Calculated properties

compound, symmetry, case, functional, remark, result
Pr2C2Te, C2/c, -, r2SCAN, 4f moments left out, net magnetic moment μ 0.00 μB/atom
HgAg2GeTe2Se2, C2, Sn_Ag defect, the study of a defect in DD-RSH-CAM (with r2SCAN+rVV10's lattice and size correction), -, deepest defect level from the nearest band edge (DD-RSH-CAM) 0.19 eV